Ti3Au on a-HfSiO4 by r2SCAN meta-GGA (remark: a learned potential made the glass; this method failed a lab check: effective work function on HfO₂) => effective work function 4.034 eV
Ti on a-ZrO2 by r2SCAN meta-GGA (remark: a learned potential made the glass; this method failed a lab check: effective work function on HfO₂) => effective work function 3.736 eV
crystalline VC on a-ZrO2, interfacial oxygen 7 nm⁻² by r2SCAN meta-GGA (remark: a learned potential made the glass; this method failed its lab check) => effective work function 4.145 eV
crystalline Zr3WC4 on amorphous ZrO2 with 2 O/nm² between them by r2SCAN meta-GGA (remark: a learned potential made the glass; this method failed its lab check) => effective work function 3.509 eV